Computed values

| Crystal | Case | Method | Closest nonbonded contact between adsorbate P and surface Ge [Å] | Largest change in P-H bond length on adsorption [Å] |
|---|---|---|---|---|
| PH3 on the bare Ge(111) (2×2) adatom–rest-atom surface | undissociated, 0.60 molecules/nm² | r2SCAN+rVV10 | 3.57 | 0.001 |